Simulation summary

Ta4HfSi3 (I4/mcm) was studied in PET-OMat-S (machine-learned potential), where its lowest zone-center optical phonon frequency (negative if imaginary) equals 87.41 1/cm.
Within LDA, 1T-silicon ditelluride is found to have an electronic DOS in a window of about ±0.4 eV centered on the Fermi energy of 0.449 states/eV per atom.
Within r2SCAN+rVV10, Co5La2B4 (Fmmm) is found to have an electronic DOS in a window of about ±0.4 eV centered on the Fermi energy of 0.427 states/eV per atom.
Within PBEsol, a palladium atom occupying a gold lattice site (Pd_Au) in AuRh2Y5 (Fmmm) (site fraction 1/4) is found to have an electronic DOS in a window of about ±0.4 eV centered on the Fermi energy of 0.880 states/eV per atom.
Within PBEsol, VTi2Si2Ge (Cmmm) is found to have a cell parameter a of 3.527 Å, a b of 4.270 Å, a cell parameter along the c axis of 11.18 Å, a calculated density of 5.432 g cm⁻³, an average nearest-neighbor distance of 2.538 Å and a mean bond length at the Ti site for 12-fold coordination of 2.750 Å.
Within r2SCAN+SOC, Zr substituting for Sc in C14 Laves phase ScTc2 (P63/mmc) (1 in 12) is found to have an energy of substitution of -0.1 eV.
A neutral vacant gallium site (Vac_Ga) in GaCuCa4 (I422) (24 atoms per supercell, pure elements as reference) was studied in PBEsol, where its defect formation enthalpy ΔHf equals 1.1 eV.
Within r2SCAN+SOC, InMg2SrGe (I4mm) is found to have a volume per atom of 25 Å³/atom.